Simulation summary

Formula  Space group  System  Method  Remark  Result
BaPt₃Ni₂  P6/mmm, #191  -  optB88-vdW  -  density of states within about 0.4 eV of the Fermi energy 1.118 states/eV per atom
Mg2TiIr5B2  P4/mbm  Ag substituting for Ir (4-fold site), 1 in 20  DFT-r2SCAN  -  unit cell dimension a 9.474 Å; unit cell dimension c 2.957 Å; mean dopant-site bond length (CN = 4) 2.331 Å; volume change per atom 0.701 %
Pt₉NiSi₅  I4̄m2, #119  Vac_Pt[0] (site 1 of 5), 30-atom supercell, referenced to the pure elements  DFT-r2SCAN  -  E_form 1.58 eV
Al₂Si₂P₃Br₃  P31m, #157  -  r2SCAN+D3(BJ)  -  volume 26.8 Å³ per atom
KHBr₂  P6₃/mmc, #194  Vac_H[0], 32-atom simulation cell  DFT-PBEsol  -  total spin moment per cell 1 μ_B; largest single-site spin moment (m_max) 0.404 μ_B
kesterite-type copper zinc tin selenide  -  Ga_Sn, 1 out of 4  DFT-PBEsol  -  calculated energy gap between occupied and unoccupied states 0.000 eV
Cd3ZnSn2O8  Imm2  neutral Cd-on-Sn antisite, 28-atom cell, from the pure elements  DFT-PBEsol  -  E_form 4.55 eV
(100)-oriented CsAuH₃ surface  I4/mmm, #139  slab thickness = 12.5 Å  DFT-HSE06  -  film thickness measured between the outermost atomic centers 12.16 Å; minimum distance between any two atoms 1.627 Å
La₂Pt₃AgGe₄  P4̄m2, #115  Vac_Ge[0] (site 2 of 3), 30-atom supercell, referenced to the pure elements  DFT-PBEsol  -  E_form 1.80 eV
Ti₂RhPtGa₂  P6̄m2, #187  -  LDA+SOC  -  density of states within about 0.4 eV of the Fermi energy 0.643 states/eV per atom
BSe  Fmm2  sheet, 2 layers  revTPSS  doubtful: the result may owe much to the strain of another method's geometry  hole effective mass mh* harmonically averaged over directions 5.875 m0
copper(I) tetracyanoborate  P4̄3m, #215  In_B, 1 out of 4  GW (G0W0@HSE06)  -  calculated max. energy gap near EF 5.635 eV; calculated energy gap between occupied and unoccupied states 5.635 eV
BSF  Amm2, #38  Br_S, 1 out of 8  HSE06+D3(BJ)  -  calculated energy gap between occupied and unoccupied states 0.000 eV
Ga5N2As2Sb  R3m  Ge substituting for As (site 1 of 2), 1 in 8  DFT-PBEsol  -  substitutional energy 0.75 eV
Ga₂Al₅P₄As₃  R3m, #160  Al_As[0] (site 1 of 3), 42-atom simulation cell  DFT-r2SCAN  -  average nearest-neighbor outward relaxation at the defect site 0.072 Å; largest host-atom relaxation distance 0.121 Å
IrRh₂Zn  I4̄m2, #119  Vac_Rh[0] (site 2 of 2), 32-atom simulation cell  r2SCAN+SOC  -  density of states within about 0.4 eV of the Fermi energy 0.867 states/eV per atom
Co₂₁Ni₂Pt  Immm, #71  -  EAM (force field)  -  B0 178 GPa
K₂NaAlP₂  Ibam, #72  -  DD-r2SCANH  -  calculated max. energy gap near EF 2.994 eV; calculated energy gap between occupied and unoccupied states 2.994 eV
Mg₂Ir₅CuB₂  P4/mbm, #127  -  r2SCAN+SOC  doubtful  density of states within about 0.4 eV of the Fermi energy 0.487 states/eV per atom
(100)-oriented Ag₈Ge surface  I4/mmm, #139  slab thickness = 4.3 Å  DFT-HSE06  -  calculated band-gap energy 0.00 eV
(100)-oriented BaPtGe₃ surface  I4mm, #107  slab thickness = 4.6 Å  DFT-PBEsol  -  surface energy 0.85 J m-2
(110)-oriented Mg₃HfPd₄ surface  P4/mmm, #123  slab thickness = 11.5 Å  DFT-r2SCAN  -  vacuum work function 4.13 eV
HfNb₂TiO₈  Pm, #6  N_O (site 4 of 8), 1 out of 16  DFT-HSE06  doubtful: it includes the strain energy of another functional's geometry  substitutional energy 2.18 eV
TiRu₂Si  Fm3̄m, #225  -  DFT (LDA)  -  density of states within about 0.2 eV of the Fermi energy 0.036 states/eV per atom